{"formula": "Cu2ZrTeSe2", "sg": "C2/m", "xc": "r²SCAN + spin-orbit coupling", "remark": "The undoped crystal's own electrons and holes change the coefficient by 10 μV/K or more up to 10¹⁸ per cm³ at 300 K, up to 10¹⁹ at 600 K and up to 10²⁰ at 900 K, and the second set's often at heavier doping and lower temperature too. Those values hang on the gap, and on giving electrons and holes the same relaxation time. r2SCAN usually makes a gap too narrow. HSE06 gives these bands a gap of 0.57 eV", "intrinsic S at room temperature (DOS scattering model) [μV K⁻¹]": 303, "intrinsic S at T = 600 K (DOS scattering model) [μV K⁻¹]": 196, "intrinsic S at T = 900 K (DOS scattering model) [μV K⁻¹]": 153}
{"formula": "hafnium antimonide (Hf₃Sb)", "sg": "I-4", "case": "antimony 3d core state, reference: antimony, in space group 166", "xc": "r²SCAN", "Fermi-level-referenced binding energy (BE) [eV]": 527.88, "core-level binding energy shift [eV]": -0.32, "initial-state contribution to the binding energy shift [eV]": -0.58, "screening correction to the initial-state core-level shift [eV]": 0.26}